Simulation summary

[HSE06 ΔSCF on r2SCAN+rVV10 geometries] amorphous HfO2 with 6.7 OH groups/nm², surface Hf atom (bonded to 6 O, and to O of the adsorbate; 3.2 Å below the adsorbate-free surface's top heavy atom) beside intact adsorbed AlMe2(OiPr), adsorbate coverage of 0.84 per nm² (remark: its lab check passed, but had no case like this; one small patch, and a learned potential made the glass; less sure for a transition metal in a compound): Hf 4f7/2 core-level shift with respect to the substrate line = 0.35 eV
[r2SCAN ΔSCF on r2SCAN+rVV10 geometries] low-cristobalite SiO2 (101) facet terminated by single silanols at 4.9/nm², Hf atom (in C6H16HfN2; bonded to 2 N, and to 2 O of the surface) of the adsorbed product of the step O-H* + O-Hf(NEtMe)3* → (O)2Hf(NEtMe)2* + HNEtMe (earlier: Hf(NEtMe)4 binds at O-H and loses NEtMe as HNEtMe), adsorbate coverage of 0.61 per nm² (remark: not checked against measurements; the product may have lower forms; less sure for a transition metal in a compound): Hf 4f7/2 XPS chemical shift vs. Hf bonded to 4 N in TEMAHf vapor = 1.63 eV, initial-state part of the Hf 4f7/2 shift (relative to Hf bonded to 4 N in gaseous Hf(NEtMe)4) = 1.84 eV, final-state (screening) part of the Hf 4f7/2 shift (relative to Hf bonded to 4 N in gaseous Hf(NEtMe)4) = -0.21 eV